DFT results

Task: estimate the rev-vdW-DF2 result for the band of the antisymmetric C-H stretch of CH3 bonded to C (2 modes per cell) at the reacting site after the step O-H* + Si(nPr)(OMe)3 → O-Si(nPr)(OMe)2* + MeOH on amorphous SiO₂ surface model (OH coverage = 4.1 nm⁻²) (cell area 1.5 nm²) (remark: not checked against measurements; one small patch, and a learned potential made the glass; the product may have lower forms).
Answer: surface-normal component of the infrared intensity per cell 15 km/mol

Q: What does rev-vdW-DF2 give for the band of the antisymmetric N-H stretch of hydrogen-bonded NH2 bonded to Al (one mode per cell) at the reacting site after the step N-H* + Hf(NMe2)4 → N-Hf(NMe2)3* + HNMe2 on AlN(10-10) with 1 ML NH₂ atop surface Al and 1 ML H atop surface N (one per site) (cell area 0.9 nm²) (remark: not checked against measurements; the product may have lower forms)?
A: The surface-normal component of the infrared intensity per cell is 5.6 km/mol.

Q: What does GGA-PBEsol give for the band of the symmetric N-H stretch of NH2 bonded to Si (one mode per cell) at the reacting site after the step N-H* + SiMe3(NMe2) → N-SiMe3* + HNMe2 on Si(100)-(2×1) surface made up of H–Si–Si–NH₂ dimers with all NH₂ groups on one side of the row (cell area 1.2 nm²) (remark: not checked against measurements; the product may have lower forms)?
A: The surface-normal component of the infrared intensity per cell is 2.1 km/mol.

Q: What does GGA-PBEsol give for the band of the Si-O stretch of O bonded to two Hf and Si (mixed with the skeletal bend at Si bonded to three C and O; one mode per cell) at the reacting site after the step O-H* + SiMe3(NMe2) → O-SiMe3* + HNMe2 on hydroxylated (-111) surface of monoclinic HfO₂ with 2.3 terminal OH/nm² and 2.3 bridging OH/nm² (cell area 1.3 nm²) (remark: not checked against measurements; the product may have lower forms)?
A: The surface-normal component of the infrared intensity per cell is 200 km/mol.

Task: estimate the r²SCAN+rVV10 result for the band of the symmetric C-H stretch of CH3 bonded to N (one mode per cell) at the reacting site after the step N-H* + SiMe2(NMe2)2 → N-SiMe(NMe2)2* + CH4 on β-Si₃N₄(0001) with 6.0 NH₂/nm² and 6.0 NH/nm² (cell area 1.5 nm²) (remark: not checked against measurements; the product may have lower forms).
Answer: surface-normal component of the infrared intensity per cell 38 km/mol

Task: estimate the r²SCAN+rVV10 result for the band of the Si-H stretch of SiH bonded to three C (the higher in wavenumber of 2 such; 2 modes per cell) at the reacting site after the step SiH4(g) → SiH3* + H* (at two bonded surface atoms (bare Si and bare C)) on H-terminated 4H-SiC(11-20) (apart from the reaction site) (cell area 1.1 nm²) (remark: not checked against measurements; the product may have lower forms).
Answer: surface-normal component of the infrared intensity per cell 15 km/mol

Q: What does GGA-PBEsol give for the band of the Si-O stretch of O bonded to Ge and Si (mixed with the Ge-O stretch of O bonded to Ge and Si; one mode per cell) at the reacting site after the step O-H* + SiMe3(NMe2) → O-SiMe3* + HNMe2 on Ge(100)-(2×1) surface made up of H–Ge–Ge–OH dimers with all OH groups on one side of the row (cell area 1.3 nm²) (remark: not checked against measurements; the product may have lower forms; rough, from few k-points)?
A: The total in-plane IR intensity per cell (both components added) is 210 km/mol.

Task: estimate the rev-vdW-DF2 result for the band of the umbrella of CH3 bonded to Si (3 modes per cell) at the reacting site after the step O-H* + SiMe3(NMe2) → O-SiMe3* + HNMe2 on hydroxylated monoclinic ZrO2(-111), with 4.5 bridging OH per nm² (1.3 nm² cell) (remark: not checked against measurements; the product may have lower forms).
Answer: surface-normal component of the infrared intensity per cell 17 km/mol